DFT results

According to phonons at Γ and the response to a field (r2SCAN), gallium(III) arsenate (I4$_{1}$md) (temperature: 300, bands: hse06, carriers: electrons, doping: 19) has a static dielectric constant used in AMSET of 20.8 and an effective polar-mode energy E$_{po}$ of 73 meV.